First-principles data

Q: What does SevenNet-l3i5 (machine-learned potential) give for AgMgO6Se2 (space group #12)?
A: The bulk elastic modulus is 39 GPa.

Task: estimate the MACE-MPA-0 (machine-learned potential) result for La4Se3Sn (space group #139).
Answer: bulk elastic modulus 60 GPa